DFT results

Task: estimate the r2SCAN+rVV10 result for Ca2CuTa3N6 in R-3m, rhombohedral.
Answer: polarization contrast in reflectance at 633 nm 4 points

Task: estimate the DFT-r2SCAN result for Sc5Se4S2 in C2/m, monoclinic.
Answer: polarization contrast in reflectance at 633 nm 12 points, imaginary part of the interband dielectric function averaged over 800–2500 nm 8.1, spectrally averaged (700–1350 nm) volume-normalised absorption of a small nanosphere in water 24.2 μm² per μm³ and spectrally averaged (400–700 nm) volume-normalised absorption of a small nanosphere in water 9.2 μm² per μm³